Task: estimate the HSE06 on r²SCAN geometries result for manganese on the indium sublattice at the P-core 30° Shockley partial dislocation in cubic InP in F-43m, cubic (Burgers vector 1/6⟨112⟩, line along ⟨110⟩, glide plane (111), core structure: glide set, with its core atoms paired along the line, one defect per 16.7 Å of line) (remark: the same calculation in r2SCAN missed its lab check in Si; includes the potential of a charged line, which depends on the cell).
Answer: Eb to the dislocation (q = -1, Eb > 0 attractive) 0.38 eV

Task: estimate the DFT-LDA result for polar orthorhombic (Pca21) Hf0.5Zr0.5O2 with Sc on 12.5% of the cation sites and compensating vacancies on 3.12% of the O sites (epitaxially strained to the (111) plane of the polar phase at -2% biaxial strain, in its own lowest-energy orientation, single Hf14Zr14Sc4O62 SQS) (remark: not checked against measurements; the best-oriented polar phase is strongly distorted).
Answer: shortest pseudocubic lattice parameter 4.994 Å, intermediate-length cell edge in the pseudocubic setting 5.017 Å and long-axis lattice parameter of the pseudocubic cell 5.093 Å

Task: estimate the rev-vdW-DF2 on r²SCAN+rVV10 geometries result for the reaction Ge-Ge + H2S → Ge-SH + H-Ge of one molecule with one Ge-Ge bond in amorphous GeSe network (at one 2.6 Å Ge–Ge bond selected for a low-lying TS, attacked centre linked to 2 Se and 1 Ge, leaving centre to 2 Se and 2 Ge with its back bonds at 103°, 110° and 127° to that bond) (remark: not checked against measurements; a learned potential made the glass; includes a lasting rearrangement of the glass).
Answer: reactant complex energy with respect to the isolated molecule and the empty glass 0.20 eV

Q: What does r²SCAN give for a defect pair of an Y atom occupying a La lattice site and a vacant O site in A-La2O3 (q = 0, O site (6 × La, 2.73 Å)) (remark: such values missed their lab check)?
A: The average change in oxygen 1s binding energy from its perfect-crystal value for 2 atoms 4.2 Å from the defect center (initial-state approximation) is -0.01 eV and the O 1s XPS binding energy shift from the pristine host (initial-state approximation, one atom 6.5 Å away from the defect center) is 0.05 eV.